gas-phase ion-pair formation e⁻ + Cu(Me-amd)2 → Cu(Me-amd)⁺ + Me-amd⁻ + e⁻, Me-amd: N,N'-dimethylacetamidinato / PBE0-D3(BJ)//ωB97X-D3(BJ) (remark: not checked against measurements) / thermochemical threshold energy at 0 K 8.06 eV
gas-phase ion-pair formation e⁻ + MnCp(CO)2(NCMe) → MnCp(CO)2⁻ + MeCN⁺ + e⁻, NCMe: acetonitrile / B2GP-PLYP-D3(BJ)//ωB97X-D3(BJ) (remark: not checked against measurements; the double hybrid and the other functionals disagree; spin-contaminated) / thermochemical threshold energy at 0 K 13.14 eV
gas-phase ion-pair formation e⁻ + Co(SiH3)(CO)4 → Co(SiH3)(CO)3⁻ (rearranged) + CO⁺ + e⁻ / B2GP-PLYP-D3(BJ)//ωB97X-D3(BJ) (remark: not checked against measurements; the double hybrid and the other functionals disagree; spin-contaminated) / thermochemical threshold energy at 0 K 15.46 eV
gas-phase dissociative electron attachment e⁻ + Hf(NHMe)(NMe2)3 → Hf(NMe2)3⁻ + NHMe / PBE0-D3(BJ)//ωB97X-D3(BJ) (remark: not checked against measurements) / thermochemical threshold energy at 0 K 4.05 eV
gas-phase dissociative electron attachment e⁻ + MnCp(C2H4)(CO)2 → Mn(C2H4)(CO)2⁻ + Cp / PBE0-D3(BJ)//ωB97X-D3(BJ) (remark: not checked against measurements; the double hybrid and the other functionals disagree) / thermochemical threshold energy at 0 K 2.20 eV
the gas-phase dissociative electron attachment e⁻ + SeCl(OtBu) → Se(OtBu)⁻ + Cl / PBE0-D3(BJ)//ωB97X-D3(BJ) (remark: not checked against measurements) / thermochemical threshold energy at 0 K 0.96 eV
the gas-phase dissociative ionization e⁻ + ZnMe(NC4H8) → ZnMe + NC4H8⁺ (rearranged) + 2 e⁻, ligand: pyrrolidino / CCSD(T)//ωB97X-D3(BJ) (remark: not checked against measurements) / thermochemical threshold energy at 0 K 8.41 eV
the gas-phase dissociative electron attachment e⁻ + La(OH)(OEt)2 → La(OEt)2⁻ + OH / CCSD(T)//ωB97X-D3(BJ) (remark: not checked against measurements) / thermochemical threshold energy at 0 K 4.34 eV
gas-phase dissociative ionization e⁻ + MnCp(CO)(NH3) → Mn(CO)(NH3)⁺ + Cp + 2 e⁻ / r2SCAN-D4//ωB97X-D3(BJ) (remark: not checked against measurements; a ground state's spin is unsure) / thermochemical threshold energy at 0 K 9.09 eV
F⁻ + SnF3(PH3)⁺ ion-pair channel of gas-phase SnF4(PH3) under electron impact / CCSD(T)//ωB97X-D3(BJ) (remark: not checked against measurements) / thermochemical threshold energy at 0 K 9.07 eV
the gas-phase dissociative ionization e⁻ + MnCp(CO)2(OH2) → MnCp(CO)2⁺ + H2O + 2 e⁻ / ωB97M-V//ωB97X-D3(BJ) (remark: not checked against measurements; a ground state's spin is unsure) / thermochemical threshold energy at 0 K 7.09 eV
gas-phase dissociative electron attachment e⁻ + AlF3(PMe3) → AlF2(PMe3) + F⁻ / CCSD(T)//ωB97X-D3(BJ) (remark: not checked against measurements) / thermochemical threshold energy at 0 K 3.80 eV
gas-phase dissociative electron attachment e⁻ + NbO(OH)(OiPr)2 → Nb(OH)(OiPr)2⁻ + O / r2SCAN-D4//ωB97X-D3(BJ) (remark: not checked against measurements) / thermochemical threshold energy at 0 K 7.77 eV
the gas-phase dissociative electron attachment e⁻ + PGMEA → CH3OCH2C(CH3)OC(O)CH3 + H⁻, parent molecule: 1-methoxy-2-propyl acetate / CCSD(T)//ωB97X-D3(BJ) (remark: not checked against measurements) / thermochemical threshold energy at 0 K 3.50 eV
the gas-phase dissociative ionization e⁻ + InMe2(iPr-amd) → InMe2⁺ + iPr-amd + 2 e⁻, iPr-amd: N,N'-diisopropylacetamidinato / PBE0-D3(BJ)//ωB97X-D3(BJ) (remark: not checked against measurements) / thermochemical threshold energy at 0 K 9.42 eV
gas-phase dissociative ionization e⁻ + YEt2(OH) → YEt2⁺ + OH + 2 e⁻ / CCSD(T)//ωB97X-D3(BJ) (remark: not checked against measurements) / thermochemical threshold energy at 0 K 10.77 eV